formula	case	theory	remark	transition-state energy referenced to the vapor-phase reactant [eV]
reaction Rh(EtCp)(chd)* → Rh(cyclo[CH2CHCHCHCHCH])(EtCp)* + H* on Rh(211) precovered with 7.3 CO per nm²	1.78 nm² cell, chd: 1,3-cyclohexadiene	RPBE//rev-vdW-DF2	the barrier may be far too high, as the path may not begin at the reactant's lowest pose; the barrier may be too low, as DFT didn't follow the whole path	3.15
the reaction Ru(C2H5)Cp(CO)2* → Ru(cyclo[CCHCHCHCH])(C2H5)(CO)2* + H* on Ru(10-15) precovered with 8.9 CO per nm²	1.69 nm² cell	rev-vdW-DF2	this method missed its lab check on clean surfaces' barriers; the barrier may be far too high, as the path may not begin at the reactant's lowest pose; any barrier to entering the layer is left out	-1.22
the reaction Ti(N(CH3)2)2Cl2* → Ti(N(CH3)2)2Cl* + Cl* on Al-terminated γ-TiAl(110) precovered with 7.3 Cl per nm²	1.37 nm² cell	r²SCAN+rVV10//rev-vdW-DF2	the same calculation in rev-vdW-DF2 missed its lab check on clean surfaces' barriers; the layer has a lower arrangement that the search missed; the saddle has no imaginary mode on a rigid slab; the surface itself rearranges; counts from the reactant's rearranged layer; the top may be too high, as its layer is in a higher form than the reactant's; the search may have missed a lower arrangement of the layer; may include a further rebuilding of the surface; the layer is metastable; any barrier to entering the layer is left out; the slab's lower magnetic state isn't used	-0.51
reaction Ni(dmap)2* → Ni(dmap)* + dmap* on Ni/Si-terminated NiSi(111) precovered with 10.4 O per nm²	1.54 nm² cell, dmap: 1-dimethylamino-2-propoxide	rev-vdW-DF2	this method missed its lab check on clean surfaces' barriers; the layer has a lower arrangement that the search missed; the barrier may be far too high, as the path may not begin at the reactant's lowest pose; the surface itself rearranges; counts from the reactant's rearranged layer; the top may be too high, as its layer is in a higher form than the reactant's; may include a further rebuilding of the surface; a lower path may have been missed; any barrier to entering the layer is left out	-1.55
reaction Cu(P(CH3)3)(Cp)* → Cu(P(CH3)3)* + (Cp)* on Al-terminated θ-CuAl2(001) precovered with 16.4 H per nm²	1.83 nm² surface supercell	r²SCAN+rVV10//rev-vdW-DF2	the same calculation in rev-vdW-DF2 missed its lab check on clean surfaces' barriers; the saddle has no imaginary mode on a rigid slab; the surface itself rearranges; may include a further rebuilding of the surface; any barrier to entering the layer is left out	-0.86
the reaction MoOCl4* → MoCl4* + O* on Si-terminated tetragonal MoSi2(112) precovered with 19.4 Mo per nm²	1.24 nm² cell	RPBE//rev-vdW-DF2	the barrier may be far too high, as the path may not begin at the reactant's lowest pose	-5.23
elementary step Si3H8* → SiH3SiH2SiH2* + H* on CoSi(100) (Co/Si termination, CO precoverage 3.4 nm⁻²)	1.17 nm² surface supercell	r²SCAN+rVV10//rev-vdW-DF2	the same calculation in rev-vdW-DF2 missed its lab check on clean surfaces' barriers; the slab's lower magnetic state isn't used	-2.61
MoI4(ads) → MoI3(ads) + I(ads) on Mo(110) at a C2H5 precoverage of 3.6 nm⁻²	1.12 nm² surface supercell	r²SCAN+rVV10//rev-vdW-DF2	the same calculation in rev-vdW-DF2 missed its lab check on clean surfaces' barriers; the barrier may be too high, as the path starts above the reactants' lowest state; the saddle has no imaginary mode on a rigid slab; the layer rearranges into a higher form than its reference, and a lower one may exist	-5.06